Calculated properties

| compound | space group | system | functional | average Poisson strain [%] |
|---|---|---|---|---|
| Ir-In compound IrIn2 | Fddd, orthorhombic | -0.75% uniaxial strain along [100] | r2SCAN meta-GGA | 0.254 |
| Pb2CGe | R3m, rhombohedral | +1.5% uniaxial strain along [0001] | r2SCAN meta-GGA | -0.354 |
| Zr2AgNi3In2 | P-4m2 | -3% uniaxial strain along [001] | r2SCAN meta-GGA | 1.274 |
| lead molybdenum fluoride (PbMoF6) | P312, trigonal | +3% uniaxial strain along [0001] | HSE06 hybrid DFT | -1.624 |